Computed values

La₃Cu₂Cd₄ (C2/m, monoclinic) | HSE12 | computed bandgap 0.00 eV